When a C atom (in C4H12N2Si; bonded to 3 H and N; one of 4 alike) of the adsorbed product of the step O-SiH(NMe2)2* + H → O-Si(NMe2)2* + H2 (earlier: SiH(NMe2)3 binds at O-H and loses NMe2 as HNMe2) on α-cristobalite SiO$_2$(101) slab with single (Q3) silanols at a coverage of 4.9 nm⁻² (coverage 0.61 per nm²) is calculated with r²SCAN on r²SCAN+rVV10 geometries (remark: the product may have lower forms), the Bader charge of C (ground state) is 0.30 e, the Bader charge of C (with the core hole, counting its charge) is -0.78 e, the adsorbate's gain of Bader electrons with the core hole (which overstates the charge transfer) is 0.08 and the range of the initial-state C 1s shifts over the like atoms (highest less lowest) is 0.31 eV.